| Compound | Symmetry | System | Functional | Remark | Result |
|---|---|---|---|---|---|
| silver gold sulfide (AgAuS₂) | No. 12 | (100)-oriented surface | r²SCAN+rVV10 | - | surface energy 0.34 J/m2 |
| Y24Al7ReO48 | P1 | - | DFT-r2SCAN | the magnetic order is undecided | largest atomic moment 0.72 μB; magnetisation 0.02 T; lead of parallel spins over the best other order 0.0 meV per magnetic atom |